We ran PBEsol ΔSCF on r2SCAN+rVV10 geometries on a surface Ta atom (bonded to 5 N, and to F of the adsorbate; 0.5 Å below the adsorbate-free surface's top heavy atom) beside adsorbed atomic F on clean c-TaN(100) with a distorted structure (areal coverage of 0.65 per square nanometer) (remark: its lab check passed, but had no case like this; the thin slab distorts; the surface is metastable, as it has a lower form; the slab is probably too thin, so it may be 0.4 eV off) and found that its Ta 4f7/2 core-level shift with respect to the substrate line is 0.21 eV.